DFT results

crystal  space group  system  functional  remark  result  expt.
In2GaAlAs4  Cm  -  PET-MAD-S 1.6 (machine-learned potential)  -  formation energy -0.44 eV/atom  -
Zr2V3N5  R-3m  -  DFT (PBEsol)  -  net magnetic moment 0.00 μB/atom  -
MgIn2O4  Imma  -  DFT-LDA  -  computed band gap 1.35 eV  -
B33 ZrNi  Cmcm  at 10 GPa  DFT (r2SCAN)  -  computed band gap 0.00 eV  ZrNi (CrB type, Cmcm) at ambient pressure: band gap 0 eV (a metal, no gap)
GeTi₂VO₈  Cmm2, no. 35  -  DFT (PBE)  -  density 4.673 g/cm³; mean distance to the nearest neighbour 1.931 Å; lattice constant a 6.457 Å; lattice constant b 6.478 Å; lattice constant c 5.901 Å; mean distance from the Ge site to its 6 nearest neighbours 1.926 Å  -
WC-type NbN  P-6m2  -  SevenNet-0 (machine-learned potential)  without LO-TO splitting  highest zone-center phonon frequency 576 cm-1  -
hcp Cd  -  [112̄0] axis strained uniaxially by +1.5%  PET-MAD-S 1.6 (machine-learned potential)  without LO-TO splitting  highest zone-center phonon frequency 92 cm-1  -
Cd4Te3Se  P-43m  +1.5% biaxial strain in the (111) plane  HSE06@PBE  -  computed band gap 1.27 eV  -
In3Ga2Sb5  R3m  -  DFT (PBE)  doubtful: it includes the strain energy of another functional's geometry  formation energy -0.11 eV/atom  -
CoPt3Ni2Si3  I-4m2  -  DFT (PBEsol)  -  density of states within about 0.2 eV of the Fermi level 0.735 states/eV per atom; spin polarisation near the Fermi level -4.59 %; largest spin moment on one atom 0.191 μB  -
MgHg₂N₂  P3̄m1, no. 164  -  PET-OMat-S (machine-learned potential)  -  volume 14.7 Å³/atom  -
Ni₂GeSi  Pmc2₁, no. 26  -  DFT (PBEsol)  -  longest distance from Ge to its first shell of neighbours 2.415 Å  -